Simulation summary

1. CsRbPdCuCl₆ [I4̄m2]: r2SCAN meta-GGA mean atomic volume 24.7 Å³ per atom
2. Y₂SnN₂ [I4/mmm]: OFR2 density of states N(E) averaged over approximately EF ± 0.2 eV 0.154 states/eV per atom
3. TaTiCN [P6̄m2]: TPSS density of states N(E) averaged over approximately EF ± 0.2 eV 0.636 states/eV per atom, spin polarization P close to the Fermi level -0.06 %, largest local spin magnetic moment μ_spin 0.479 μ_B
4. Pb₃Ge₅ [Amm2], +2.25% biaxial strain parallel to (010): r2SCAN meta-GGA lowest zone-center optical phonon frequency (negative if imaginary) 26.63 cm-1
5. Sc₂InN₃ [I4/mmm], (001) in-plane biaxial strain of +2.25%, no out-of-plane cell relaxation: r2SCAN meta-GGA E_strain 15.96 meV/atom, avg. in-plane stress (+ = tension) 9.405 GPa
6. Mo₂NiRh [Pmm2]: mBEEF (remark: doubtful: it includes the strain energy of another functional's geometry) ΔHf -0.09 eV per atom
7. ordered Al₀.₅Ga₀.₅N [Pmc2₁]: DFT (PBEsol) calculated minimum vertical band gap 2.985 eV
8. Ca₂Rh₆GaSnGe₂ [P6̄m2]: r2SCAN meta-GGA density of states N(E) averaged over approximately EF ± 0.4 eV 0.448 states/eV per atom, highest phonon frequency at q = 0 for the cell used in the calculation 325.3 cm-1
9. AlHfNbO6 [P-31c]: r2SCAN meta-GGA crystallographic density Dx 6.714 g/cc, mean NN distance 1.992 angstrom, cell parameter a 5.136 angstrom, c 8.539 angstrom, ⟨d⟩ from the Al site to its 6 NNs 1.980 angstrom
10. In₂AlP₂As [I4̄m2]: DFT (PBEsol) hole eff. mass (directional harmonic avg.) 0.158 m0, Hill shear modulus 33.54 GPa, modulus of elasticity (Hill average) 86.59 GPa, single-crystal elastic constant C11 122.8 GPa, single-crystal elastic constant C12 32.13 GPa
11. CuAl₃P₂S₂ [P4̄m2]: r2SCAN meta-GGA hole eff. mass (directional harmonic avg.) 0.815 m0
12. AlB2-type scandium diboride, -1.5% uniaxial deformation along [0001]: r2SCAN meta-GGA density of states N(E) averaged over approximately EF ± 0.2 eV 0.272 states/eV per atom, ⟨vF⟩ 6.365 10⁵ m/s, E_strain 2.773 meV/atom, uniaxial stress (tension positive) -6.004 GPa